First-principles data

compound, space group, theory, magnetic moment [Bohr magnetons per atom]
ZrRhIrIn, F-43m, r²SCAN, 0.13
sodium cerium bismuth selenide (Na2CeBiSe4), P2/m, r2SCAN+rVV10, 0.12
potassium chromium telluride (KCr2Te4), P2/m, r2SCAN+rVV10, 0.79
TaNi4Pd, F-43m, r²SCAN, 0.12